Calculated properties

DD-PBE0 gives Al2Rb2Se3S in P1 a calculated energy band gap of 4.5 eV.

DFT-r2SCAN predicts that a (100) slab of TaHf2Ge2 in P4/mbm (film thickness 10.3 Å) has a near-Fermi-level density of states (DOS, window half-width ≈ 0.2 eV) of 0.621 states/eV per atom.

DFT-PBEsol gives the (100) surface of VNiSi in Pnma (8.9 Å film) a WF of 4.8 eV.

DFT-r2SCAN predicts that a neutral Al-on-Si antisite (Al_Si) in AlSi2O6 in C222 (supercell size: 36 atoms, reference: pure elements) has an energy of formation of 2.9 eV.

DFT-PBEsol predicts that In substituting for Al in ReAl12 in Im-3 (4.17% In) has a near-Fermi-level density of states (DOS, window half-width ≈ 0.4 eV) of 0.275 states/eV per atom.

M05-2X gives RbGaSbH in P3m1 a calculated widest band gap in the vicinity of the Fermi level of 3.887 eV and a calculated HOMO-LUMO gap of 3.887 eV.

DFT-r2SCAN gives L12 Pt3In in Pm-3m a length of lattice vector a of 4.014 Å, a density ρ of 17.97 g/cm³, an average nearest-neighbor distance of 2.838 Å and a smallest interatomic separation of 2.838 Å. In experiments on it, a = 3.99 Å (Cu3Au type) and the density is 18.33 g/cm³ (yixunite).

DFT-r2SCAN gives the (11-20) surface of In3AlP4 in R-3m (7.6 Å film) a near-Fermi-level density of states (DOS, window half-width ≈ 0.2 eV) of 0.375 states/eV per atom.

vdW-DF-cx predicts that a (110) slab of Sc2O in I41/amd (film thickness 10.8 Å) (remark: doubtful: it includes the strain energy of another functional's geometry) has an E_surf of 2.0 J m⁻².

DFT-HSE06 gives Ca3V2O8 in R-3m an onset of the high-absorption region (α ≥ 10/μm) of 5.487 eV, a reflectance at 589 nm of 10.64 %, a n(589 nm) of 1.968, an extinction coefficient at 589 nm of 0.000, a n(193 nm) of 1.971 and an extinction coefficient at 193 nm of 0.598. Experimentally, Ca3V2O8 (R3c) has a refractive index of 1.89 (single crystal, about 2% Nd).

PET-OMAD-S (machine-learned potential) gives a Mo-for-Sc substitution (Mo_Sc) (site 3 of 3) in Sc5O2 in P-1 (1 out of 20) an energy of substitution of 1.8 eV.

DFT-PBEsol gives SrBaGe3 in Cmcm (remark: without LO-TO splitting) a highest phonon wavenumber at q = 0 (without LO–TO splitting) of 226 1/cm.

DFT-r2SCAN predicts that a neutral Mg interstitial (Mg_i) in Y3Mg5 in Cmmm (32-atom cell, Y-rich growth conditions) has an energy of formation of 1.6 eV.

DFT-PBEsol gives W3Ta in Immm an E_form of -0.1 eV/atom.

r²SCAN+SOC predicts that PdTl2ClBr3 in Amm2 has a directionally averaged hole effective mass (harmonic mean) of 0.657 m0.

DFT-r2SCAN predicts that a (110) slab of ZrSc4Mg in P4/mmm (film thickness 11.3 Å) has an E_surf of 1.2 J m⁻².

DFT-r2SCAN gives HfNbCrN3 in C2/m (remark: not the ground state) a volume of 11 Å³ per atom.

DFT-PBEsol predicts that a neutral P-site vacancy (V_P) (next to 1 Pd and 3 Si) in PdSi2P3 in Imm2 (simulation box of 30 atoms) (remark: doubtful: the average over energy may be far from the value at the Fermi level itself, and can even change the other way) has a near-Fermi-level density of states (DOS, window half-width ≈ 0.4 eV) of 0.236 states/eV per atom.

HISS gives a (100) slab of NiRu4Si5 in C2/m (film thickness 17.6 Å) a WF of 5.1 eV.

LDA (VWN) predicts that GaRbH in C2/m has a calculated energy band gap of 0.0 eV.

DFT-PBEsol gives a (110) slab of Zr4HfC4N in I4/mmm (film thickness 4.6 Å) a WF of 2.9 eV.

Hartree-Fock gives SnZr3O8 in P-43m a volume of 11 Å³ per atom.

DFT-PBEsol predicts that a (110) slab of GaIn2As3 in C2221 (film thickness 17.0 Å) has an E_surf of 0.8 J m⁻².

DFT-r2SCAN gives a (101) slab of AlRh5 in P4/mmm (film thickness 10.6 Å) a WF of 4.5 eV.

HISS gives a slab cut parallel to the (001) plane of In2Ag6Au3 (film thickness ~10 Å, plane indexed on the ordered lattice) (remark: doubtful) a near-Fermi-level density of states (DOS, window half-width ≈ 0.2 eV) of 0.246 states/eV per atom.

PET-MAD-S 1.6 (machine-learned potential) gives a (100) slab of In2Ir in I4/mcm (film thickness 12.8 Å) an E_surf of 1.2 J m⁻².

rVV10 predicts that Sc4Se3STe2 in Cm has a mixing enthalpy with respect to R3m Sc2Se2Te and R3m Sc2S2Te of 4.689 meV atom⁻¹.

DFT-HSE06 gives a (010) slab of Sn2AgNi3Sb in Cm (film thickness 4.1 Å) a near-Fermi-level density of states (DOS, window half-width ≈ 0.2 eV) of 0.471 states/eV per atom.

DFT-r2SCAN predicts that Al substituting for Ga in Cu7GaSi2 in I4/mmm (1 in 5) has an energy of substitution of -0.3 eV.

DFT-PBEsol gives La3AgN in Cmcm a length of lattice vector a of 3.689 Å, a unit-cell parameter b of 13.45 Å and a unit-cell parameter c of 10.01 Å.

DFT-r2SCAN gives a (010) slab of FeY2C2 in C2/m (film thickness 10.0 Å) a magnetic moment per atom of 0.5 μB per atom.

PET-OMAD-S+D3(BJ) (machine-learned potential) gives a Cl-for-Te substitution (Cl_Te) in tetradymite-type Sb2SeTe2 in R-3m (1 out of 14) an energy of substitution of -0.5 eV.